Q: What does HSE06-D3(BJ)//r²SCAN+rVV10 with a CCSD(T) cluster correction give for the reaction O-SiH(NMe2)2* + NH2 → O-Si(NMe2)2* + NH3 (hydrogen abstraction by a radical; following O-H* + SiH(NMe2)3 → O-SiH(NMe2)2* + HNMe2; the grafted Si is bonded to one O of the surface) on α-cristobalite SiO2(101) slab with 4.9 single Si–OH groups per square nanometer of surface (1.63 nm² cell) (remark: not checked against measurements; depends by tenths of an eV on whether the radical is hydrogen-bonded; depends on whether the radical takes a hydrogen bond)?
A: The activation energy from the adsorbed state is 0.20 eV, the transition-state energy relative to the separated reactants is -0.07 eV, the reverse activation energy relative to the adsorbed products is 1.03 eV and the effective activation barrier E_eff (maximum height of any state above any preceding state, desorption included) is 0.55 eV.

Task: estimate the rev-vdW-DF2 result for Mo(NH3)(PF3)2 bound to the (001) face of β-Mo2N terminated by both molybdenum and nitrogen (remark: some starts fell apart, so it may be short-lived).
Answer: nearest-neighbour Mo_ads–N_surf distance 2.08 Å, minimum Mo(ads)-Mo(surf) bond distance 2.35 Å, nearest-neighbour F_ads–Mo_surf distance 2.29 Å, nearest-neighbour P_ads–Mo_surf distance 2.27 Å, longest intra-adsorbate Mo-P bond length 3.08 Å and longest intra-adsorbate F-P bond length 1.73 Å

Task: estimate the ωB97M-V/SMD//B3LYP-D4 result for the breaking of the Si-N bond in a cluster model of SiCN, Si(OH)3-N(CH3)2, on reaction with HF2⁻ in the aqueous phase (3 further explicit waters, etchant at 1 mol/L, associative path) (remark: this method missed its lab check; ωB97M-V's Si-N barriers are far below those from measured etch rates).
Answer: Δ‡G at 25 °C (greatest increase from the reactants or any preceding local minimum) 23.2 kJ mol⁻¹ and log10(k_Eyring/s⁻¹) per bond at 25 °C with 1 mol/L etchant 8.7

Task: estimate the ωB97X-D3(BJ) result for gaseous TeO2Cl (name: chlorodioxotellurium).
Answer: zero-point energy correction 0.148 eV

Q: What does r²SCAN-D4//ωB97X-D3(BJ) give for gaseous InMe3(OMe2) (name: (dimethyl ether)trimethylindium) (remark: not checked against measurements)?
A: The IP_vert is 8.10 eV and the AIE is 7.19 eV.

Task: estimate the ωB97M-V//PBE0-D3(BJ) result for the gas-phase reaction Zr(nBu)Cl3 → ZrHCl3 + C4H8 (C4H8: 1-butene) (remark: not checked against measurements; the saddle lies below the separated products).
Answer: enthalpy of activation, ΔH‡, at T = 298 K for one step 105.5 kJ mol⁻¹, single-step barrier height in Gibbs free energy at 298 K and 1 bar 110 kJ mol⁻¹, single-step barrier height in Gibbs free energy at 500 K and 1 bar 112 kJ mol⁻¹ and single-step barrier height in Gibbs free energy at 700 K and 1 bar 114 kJ mol⁻¹

Task: estimate the ωB97M-V//ωB97X-D3(BJ) result for the gas-phase reaction GeH3(SH)⁻ → GeH2(SH)⁻ + H (remark: not checked against measurements; the ion is at best metastable).
Answer: 0 K dissociation energy 1.20 eV

Task: estimate the DFT-r2SCAN result for an O atom (bonded to 1 In and 2 Ga; 3.03 Å from the defect) at an O vacancy holding one H (charge -1; as H on metal; the missing O was bonded to 3 In and 1 Ga; nearest metals In at 1.6 Å, In at 1.8 Å, In at 2.2 Å, Zn at 3.5 Å and Ga at 3.6 Å) in non-crystalline InGaZnO4 (remark: not checked against measurements; a learned potential made the glass; metals trap two of the electrons, and in HSE06 such forms are almost never as stable as charge +1; without the cell's charged background, about 0.2 eV higher per unit of positive charge; with the core hole its sign may differ).
Answer: initial-state chemical shift of the O 1s binding energy from its mean in the defect-free film 0.20 eV and initial-state ΔBE(O 1s) vs. the same atom without the defect 0.11 eV

Task: estimate the DFT-r2SCAN result for Cu at the Σ11 (113)[1-10] symmetric tilt grain boundary in fcc Rh (substituting for Rh 2.3 Å from the boundary plane, one solute atom per 0.84 nm²) (remark: this method missed its lab check).
Answer: E_seg vs. substitutional solute in bulk Rh (E_seg < 0: segregation favored) 0.00 eV

Task: estimate the PBE0-D3(BJ) result for the gas-phase reaction Pb(NEtMe)2 → Pb(NHMe)(NEtMe) + C2H4.
Answer: modulus of the imaginary harmonic frequency of the transition structure 1200 1/cm, breaking C-H bond length in the transition state 1.657 Å, breaking N-C bond length in the transition state 1.522 Å and N-H distance of the forming bond at the TS 1.172 Å

Task: estimate the r²SCAN+rVV10 result for a free-standing (101) film of 6 cation layers cut from tetragonal (P42/nmc) HfO2 (indexed on a 3.6 × 3.6 × 5.2 Å cell, bare, doped with 2 Sm for Hf and 1 O vacancy per 45 Å² cell, dopants in the middle layers) (remark: not checked against measurements; the doped film is only metastable).
Answer: solution energy (taking up bixbyite Sm2O3 and giving off monoclinic HfO2) -0.147 eV per Sm and absolute change on doping in the vacuum-level difference between the two faces 0.46 eV

Q: What does DFT-r2SCAN give for an O atom (neighbours In at 2.09 Å (which has 6 O), In at 2.11 Å (6 O), In at 2.19 Å (5 O); 3.45 Å from the defect) at an O vacancy (charge 0; the missing O was bonded to 4 In; nearest metals In at 2.1 Å, In at 2.2 Å, In at 2.6 Å, In at 2.7 Å and Zn at 3.3 Å) in amorphous In-Zn-O with In:Zn = 5:1 (remark: such values missed their lab check; a learned potential made the glass; the structure isn't a minimum in HSE06)?
A: The ¹⁷O quadrupolar coupling constant C_Q is 5.22 MHz and the asymmetry parameter of the nuclear quadrupole interaction is 0.69.

Task: estimate the ωB97M-V//ωB97X-D3(BJ) result for the gas-phase dissociation of the loosely bound CHClBr2⁻ complex into CHBr2⁻ and Cl (remark: not checked against measurements).
Answer: 0 K dissociation energy 2.78 eV

Q: What does DFT-HSE06 give for Mn_Mo–V_Te complex in free-standing monolayer 2H-MoTe2 (remark: the defect holds the carrier little better than the perfect sheet does; such values missed their lab check)?
A: The (-/2-) CTL above the VBM is 1.70 eV, the (-/2-) CTL below the CBM is -0.13 eV and the Fermi-level position of the -1/-2 charge-state transition, with the vacuum level as zero is -3.51 eV.

Q: What does rev-vdW-DF2//r²SCAN+rVV10 give for Pt(MeCp)Me3 adsorbed on Si(100)-(2×1), with one Cl on each dimer atom (coverage 0.85 per nm², intact) (remark: not checked against measurements)?
A: The ΔE_ads (negative means binding) is -0.46 eV.

Q: What does r²SCAN+rVV10 with HSE06 band edges give for interstitial K in zincblende InAs in F-43m, No. 216 (in the growth that favours it most, with chemical potentials relative to the elements of -0.99 eV for K) (remark: a lower state may be missing; not checked against measurements)?
A: The charge-state +1 formation energy (EF at the VB maximum) is 1.25 eV and the ΔHf (EF = E_VBM + Eg/2) is 1.46 eV.